With DFT (LDA), we obtain for substitutional Sn on the Sb site (site 4 of 7) in AlGa5InSb7 (Cm) (1 of 21 replaced) (remark: doubtful: it includes the strain energy of another functional's geometry) a substitution energy E_sub of 0.5 eV.